| crystal | symmetry | system | method | result |
|---|---|---|---|---|
| B2 ruthenium monosilicide | - | applied [110]–[001] shear of +3.38% | DFT-HSE06 | lowest ω_opt(Γ) (< 0 if imaginary) 186.8 cm⁻¹ |
| YPd2Sn | #225 | at 5 GPa | HSEsol | lowest ω_opt(Γ) (< 0 if imaginary) 72.11 cm⁻¹ |
| magnesium orthogermanate (Mg2GeO4) | #74 | uniaxially strained by +2% along [001] | HISS | lowest ω_opt(Γ) (< 0 if imaginary) 163.7 cm⁻¹ |
| ScSi2 | Cmcm | - | DFT-HSE06 | lowest ω_opt(Γ) (< 0 if imaginary) 160.9 cm⁻¹ |
| ordered Hf0.5Zr0.5Ge | #123 | - | DFT (LDA) | lowest ω_opt(Γ) (< 0 if imaginary) 85.97 cm⁻¹ |
| copper germanium telluride (Cu2GeTe3) | #44 | (010) in-plane biaxial strain of -1% | DFT-r2SCAN | lowest ω_opt(Γ) (< 0 if imaginary) 47.39 cm⁻¹ |
| KHI2 | #140 | (001) in-plane biaxial strain of +1.5% | DFT-r2SCAN | lowest ω_opt(Γ) (< 0 if imaginary) 28.53 cm⁻¹; orientationally averaged electronic relative permittivity εr,∞ 3.280; isotropically averaged refractive index n(λ → ∞) 1.811; optical anisotropy Δn (ne − no) -0.257 |
| TaNbCo6Al4 | #139 | (001) in-plane biaxial strain of -2.25% | DFT-HSE06 | lowest ω_opt(Γ) (< 0 if imaginary) 96.04 cm⁻¹ |